Ga<sub>2</sub>AlAs<sub>3</sub> in #5
functional: HSE06
heat of formation: -0.5 eV per atom

Y<sub>2</sub>Rh<sub>4</sub>AlGe<sub>3</sub> in #115, Au<sub>Rh</sub> (site 1 of 3), 25% Au-doped
functional: LAK
electronic density of states near the Fermi level (within about 0.4 eV): 0.587 states/eV per atom

ScZn2 in P6/mmm, (11-20) surface, 6.4 Å film
functional: r2SCAN
E<sub>vac</sub> − E<sub>F</sub>: 4.2 eV

B27-TiB, (110) surface, 4.1 Å thick
functional: MVS
E<sub>vac</sub> − E<sub>F</sub>: 4.0 eV

CaMg<sub>2</sub>Rh in #62, (010) surface, 7.8 Å thick
functional: r2SCAN
E<sub>vac</sub> − E<sub>F</sub>: 3.2 eV

Mg<sub>2</sub>Ir<sub>3</sub>Zn<sub>6</sub> in #12, (100) surface, 8.6 Å thick
functional: PBEsol
E<sub>vac</sub> − E<sub>F</sub>: 4.0 eV

SrH<sub>2</sub>PbO<sub>2</sub>Br<sub>2</sub> in #8, (010) surface, 4.0 Å thick
functional: sX-LDA
calculated energy gap: 3.9 eV

La<sub>2</sub>AsSe in #123
functional: r2SCAN
electronic density of states near the Fermi level (within about 0.2 eV): 0.382 states/eV per atom
average Fermi velocity: 6.660 10⁵ m/s

Al6N5As in R3, Er substituting for Al (site 2 of 4), 1 in 12
functional: PBEsol+SOC
remark: doubtful
net μ<sub>spin</sub> per cell: 2.842 μ_B
maximum site-projected spin moment: 2.586 μ_B
largest single-atom μ<sub>orb</sub> (magnitude): 3.021 μ_B

SrBiCuS<sub>3</sub> in #63
functional: r2SCAN
median ħω of optical transitions: 4.754 eV

Rb<sub>2</sub>MoCl<sub>4</sub>Br<sub>2</sub> in #139
functional: HISS
volume: 31 Å³/atom

TiAu<sub>2</sub>Zn<sub>2</sub> in #63, (010) surface, 8.6 Å thick
functional: PBEsol
surface energy γ: 1.3 J/m²